Simulation summary

Crystal  Space group  System  Functional  Density of states within about 0.4 eV of the Fermi energy [states/eV per atom]
rock-salt LaTe  Fm-3m  Br substituting for Te, 1 in 16  AM05  0.697